Simulation summary

* KCe2NbO6 (space group C2/m, monoclinic): r2SCAN+U largest spin magnetic moment in an atom-centered sphere 0.93 μ_B
* Hf2TiN (space group Immm): r2SCAN meta-GGA Im ε_inter at ħω = 0.5 eV 18, Im ε_inter at ħω = 0.75 eV 21, Im ε_inter at ħω = 1 eV 25, Im ε_inter at ħω = 1.25 eV 28, Im ε_inter at ħω = 1.5 eV 27, Im ε_inter at ħω = 2 eV 23
* Na6FeS4 (space group P6_3mc, hexagonal): r2SCAN meta-GGA mean net atomic charge of Na from Bader analysis 0.84 e, mean net atomic charge of Fe from Bader analysis 0.96 e, mean net atomic charge of S from Bader analysis -1.50 e
* TiVW2 (space group Immm): r2SCAN meta-GGA Im ε_inter at ħω = 3 eV 18, Im ε_inter at ħω = 5 eV 20
* SrRh6GeSb3 (space group P-6m2, hexagonal): r2SCAN meta-GGA ωp 3.09 eV, vF,rms 3.76 ×10⁵ m/s, ρλ 21.0 ×10⁻¹⁶ Ω m², minimum plasma frequency 2.91 eV, largest principal plasma frequency 3.17 eV, ρλ along the most favorable axis 19.8 ×10⁻¹⁶ Ω m²
* K3Al2Sb3 (space group Cmcm): r2SCAN + SOC energy separation of the spin-split valence bands 0.00 meV, coefficient α of the SOC-induced valence-band spin splitting 0.00 eV Å, SOC-induced conduction-band spin splitting 0.00 meV, conduction-band spin-splitting constant α 0.00 eV Å
* Mg3Pd2As2 (space group Pbcm, orthorhombic): r2SCAN meta-GGA ωp 1.97 eV, vF,rms 3.89 ×10⁵ m/s, ρλ 53.6 ×10⁻¹⁶ Ω m², minimum plasma frequency 1.56 eV, largest principal plasma frequency 2.27 eV, ρλ along the most favorable axis 42.8 ×10⁻¹⁶ Ω m²
* CuNiMnS4 (space group Imma, orthorhombic): r2SCAN meta-GGA calculated band gap Eg 0.0 eV
* C22H28Br2N4O2PdS2 (space group P-1, triclinic): HSE06 hybrid DFT calculated minimum direct energy gap 3.19 eV, bandgap calculated with spin–orbit coupling (SOC) 3.16 eV
* RaScAtO6 (space group P312, trigonal): r2SCAN meta-GGA effective mass of conduction electrons within the a–b plane 0.63 m0, me* along c 0.94 m0
* Ni3PtSe8 (space group R-3m, rhombohedral): HSE06 hybrid DFT calculated band gap Eg 0.0 eV
* Ba2Pt4AuAs3 (space group P-4m2, tetragonal): r2SCAN meta-GGA real part of the dielectric function at 633 nm 3.3, imaginary relative permittivity (2nk) at 633 nm 16
* CrMnAlC (space group P-3m1, trigonal): r2SCAN meta-GGA CIELAB lightness L* 75, a* value -1, CIELAB b* 3, CIELAB chroma C* 4
* LaTc2Si2B (space group P4/mmm): r2SCAN meta-GGA N_5d(EF) of La in states/(eV·La atom) 0.28, N_4f(EF) of La in states/(eV·La atom) 0.034, N_4d(EF) of Tc in states/(eV·Tc atom) 0.61, N_3p(EF) of Si in states/(eV·Si atom) 0.093, N_2p(EF) of B in states/(eV·B atom) 0.010
* Ba3BiRu2O9 (space group P-3m1): r2SCAN meta-GGA electric field gradient Vzz at Bi -1.28 ×10²¹ V/m², (Vxx − Vyy)/Vzz at the Bi site 0.00, Bi quadrupolar coupling constant CQ (absolute value) 13.0 MHz, Bi NQR frequency ν_NQR (highest line) 2.17 MHz
* K2U2TiTe6 (space group C2/m): r2SCAN+rVV10 ωp 0.69 eV, vF,rms 1.52 ×10⁵ m/s, ρλ 179 ×10⁻¹⁶ Ω m², minimum plasma frequency 0.05 eV, largest principal plasma frequency 0.84 eV, ρλ along the most favorable axis 115 ×10⁻¹⁶ Ω m²
* Ca4SbPO (space group I4mm): HSE06 hybrid DFT calculated band gap Eg 1.9 eV
* CuMg30ZnO32 (space group P4/mmm, tetragonal): r2SCAN meta-GGA conduction-band density-of-states effective mass 13 m0, effective DOS Nc (T = 300 K) 1.2e+21 cm⁻³, energy separation to the next conduction band of the same spin 2.88 eV, hole effective mass mh* 38 m0, hole DOS mass mdh 7.9 m0, NV (300 K) 5.5e+20 cm⁻³
* CeIr3 (space group R-3m, rhombohedral): r2SCAN meta-GGA Im ε_inter at ħω = 0.5 eV 100, Im ε_inter at ħω = 0.75 eV 83, Im ε_inter at ħω = 1 eV 74, Im ε_inter at ħω = 1.25 eV 61, Im ε_inter at ħω = 1.5 eV 50, Im ε_inter at ħω = 2 eV 33
* SrCdGeS4 (space group Ama2, orthorhombic): r2SCAN+rVV10 elastic stiffness constant C44 26.9 GPa, elastic stiffness constant C55 19.4 GPa, elastic stiffness constant C66 16.8 GPa
* Cs2RbHg3F12 (space group C2, monoclinic): r2SCAN shifted to the HSE06 gap real part of the refractive index for E ∥ b at 589 nm 0.84, 589 nm refractive index for polarization 58° off the c-axis 1.09, index of refraction at 589 nm along a principal axis tilted 27° from a 1.87
* BaSr2UO6 (space group Pc, monoclinic): r2SCAN shifted to the HSE06 gap 589 nm refractive index for polarization 50° off the c-axis 1.94, real part of the refractive index for E ∥ b at 589 nm 1.95, index of refraction at 589 nm along a principal axis tilted 15° from a 1.96
* SrCaAg2 (space group Pmma, orthorhombic): r2SCAN meta-GGA elastic stiffness constant C44 15.3 GPa, elastic stiffness constant C55 20.4 GPa, elastic stiffness constant C66 19.6 GPa
* C11H15ClN4O (space group P-1, triclinic): r2SCAN + SOC energy separation of the spin-split valence bands 0.00 meV, coefficient α of the SOC-induced valence-band spin splitting 0.00 eV Å, SOC-induced conduction-band spin splitting 0.00 meV, conduction-band spin-splitting constant α 0.00 eV Å
* Cs2AlP3O10 (space group P2_1/c, monoclinic): r2SCAN meta-GGA mean net atomic charge of Cs from Bader analysis 0.92 e, mean net atomic charge of Al from Bader analysis 2.63 e, mean net atomic charge of P from Bader analysis 3.87 e, mean net atomic charge of O from Bader analysis -1.61 e
* L1₀-ordered AgAu: r2SCAN meta-GGA elastic stiffness constant C11 177 GPa, elastic stiffness constant C12 92.2 GPa, elastic stiffness constant C13 115 GPa, elastic stiffness constant C33 154 GPa, elastic stiffness constant C44 39.6 GPa, elastic stiffness constant C66 16.0 GPa
* Sr3ScRu2O9 (space group P-3m1, trigonal): r2SCAN meta-GGA density of electronic states at εF 0.15 per eV per atom
* Ni4Zn (space group I4/m, tetragonal): r2SCAN meta-GGA volume magnetization μ0M 0.46 T, DOS spin polarization at EF -56 %
* Hf3CuZn8 (space group R3m, rhombohedral): r2SCAN meta-GGA volume 15 Å³/atom
* Li2PmNpO6 (space group R-3, rhombohedral): r2SCAN shifted to the HSE06 gap (remark: 4f levels left out) E_onset (direct absorption, α = 1/μm) 3.21 eV, calculated absorption onset relative to the band gap 0.04 eV, E_onset (direct absorption, α = 10/μm) 4.19 eV, direct optical absorption coefficient α at λ = 589 nm 0.00 per μm, ideal solar cell efficiency η (thickness L = 0.5 μm, direct absorption) 2.3 %
* Eu3MgTa2O9 (space group P-3m1): r2SCAN shifted to the HSE06 gap n∞ 2.23, electronic contribution to the dielectric constant 4.99, refractive index at 589 nm 2.65, long-wavelength Δn 0.005, birefringence at 589 nm 0.080, E_onset (direct absorption, α = 1/μm) 2.05 eV
* TlCu6O8I (space group Fm-3m, cubic): r2SCAN meta-GGA density of states at the Fermi level with spin-orbit coupling 0.25 per eV per atom